Computed values

| Compound | Symmetry | Functional | Result |
|---|---|---|---|
| Ru2Zn6Ga | No. 12 | r²SCAN | stiffness matrix element C46 4.2 GPa |
| RhCuZnGa | No. 47 | r²SCAN | stiffness matrix element C44 46.1 GPa; stiffness matrix element C55 91.7 GPa; stiffness matrix element C66 96.7 GPa |
| Zr4AuGa3 | Pmm2 | r²SCAN | stiffness matrix element C44 63.1 GPa; stiffness matrix element C55 58.7 GPa; stiffness matrix element C66 121 GPa |
| VFeRuAl | F-43m | r²SCAN | stiffness matrix element C11 446 GPa; stiffness matrix element C12 145 GPa; stiffness matrix element C44 140 GPa |
| Sc2AuZn3 | No. 69 | r²SCAN | stiffness matrix element C44 66.9 GPa; stiffness matrix element C55 40.4 GPa; stiffness matrix element C66 41.5 GPa |
| Mg3Ru2ZnSn3 | No. 189 | r²SCAN | stiffness matrix element C11 179 GPa; stiffness matrix element C12 70.8 GPa; stiffness matrix element C13 72.4 GPa; stiffness matrix element C33 133 GPa; stiffness matrix element C44 51.9 GPa |
| CaLa2RuC4 | No. 12 | r²SCAN | stiffness matrix element C44 62.3 GPa; stiffness matrix element C55 40.2 GPa; stiffness matrix element C66 16.1 GPa; stiffness matrix element C15 -39.2 GPa; stiffness matrix element C25 11.2 GPa; stiffness matrix element C35 22.1 GPa |
| MoNiRu | No. 11 | r²SCAN | stiffness matrix element C46 2.1 GPa |
| YPd2In | No. 194 | r²SCAN | stiffness matrix element C11 165 GPa; stiffness matrix element C12 95.6 GPa; stiffness matrix element C13 80.0 GPa; stiffness matrix element C33 146 GPa; stiffness matrix element C44 32.3 GPa |
| ramsdellite TiO2 | Pnma | r²SCAN | stiffness matrix element C44 52.9 GPa; stiffness matrix element C55 41.5 GPa; stiffness matrix element C66 98.3 GPa |
| C12H12N2Te2 | P-1 | r2SCAN+rVV10 | stiffness matrix element C44 4.5 GPa; stiffness matrix element C55 10.2 GPa; stiffness matrix element C66 6.7 GPa; stiffness matrix element C14 -0.2 GPa; stiffness matrix element C15 -1.4 GPa; stiffness matrix element C16 -3.2 GPa |
| LaNiGa | No. 12 | r²SCAN | stiffness matrix element C46 3.8 GPa |
| Rb2NaMnO4 | No. 11 | r2SCAN+U | stiffness matrix element C44 15.8 GPa; stiffness matrix element C55 22.4 GPa; stiffness matrix element C66 5.8 GPa; stiffness matrix element C15 1.2 GPa; stiffness matrix element C25 1.9 GPa; stiffness matrix element C35 7.2 GPa |
| Sc3RhIn2AlGe2 | Amm2 | r²SCAN | stiffness matrix element C44 59.1 GPa; stiffness matrix element C55 79.4 GPa; stiffness matrix element C66 77.1 GPa |
| La2RhSi2 | C2/m | r²SCAN | stiffness matrix element C46 -4.0 GPa |
| Nb2Mn3Si | No. 194 | r²SCAN | stiffness matrix element C11 333 GPa; stiffness matrix element C12 94.6 GPa; stiffness matrix element C13 104 GPa; stiffness matrix element C33 348 GPa; stiffness matrix element C44 104 GPa |
| CrB-type NbB | Cmcm | r²SCAN | stiffness matrix element C44 199 GPa; stiffness matrix element C55 254 GPa; stiffness matrix element C66 218 GPa |
| CuPd3Te6 | No. 146 | r²SCAN | stiffness matrix element C15 3.5 GPa |
| Sr2GeSe2S2 | No. 11 | r2SCAN+rVV10 | stiffness matrix element C46 -3.0 GPa |
| Y2Pt2Cu | No. 71 | r²SCAN | stiffness matrix element C11 182 GPa; stiffness matrix element C12 113 GPa; stiffness matrix element C13 87.7 GPa; stiffness matrix element C22 185 GPa; stiffness matrix element C23 78.3 GPa; stiffness matrix element C33 187 GPa |
| Cu(IO3)(OH) | No. 62 | r2SCAN+rVV10 | stiffness matrix element C11 71.2 GPa; stiffness matrix element C12 28.1 GPa; stiffness matrix element C13 26.9 GPa; stiffness matrix element C22 107 GPa; stiffness matrix element C23 24.3 GPa; stiffness matrix element C33 31.6 GPa |
| C16 Zr2Rh | - | r²SCAN | stiffness matrix element C11 166 GPa; stiffness matrix element C12 163 GPa; stiffness matrix element C13 79.6 GPa; stiffness matrix element C33 148 GPa; stiffness matrix element C44 3.9 GPa; stiffness matrix element C66 9.1 GPa |
| ScPd2In2 | No. 164 | r²SCAN | stiffness matrix element C11 159 GPa; stiffness matrix element C12 77.7 GPa; stiffness matrix element C13 68.8 GPa; stiffness matrix element C33 224 GPa; stiffness matrix element C44 38.4 GPa; stiffness matrix element C14 1.2 GPa |
| CaAu2P4 | No. 70 | r²SCAN | stiffness matrix element C44 5.3 GPa; stiffness matrix element C55 11.2 GPa; stiffness matrix element C66 40.8 GPa |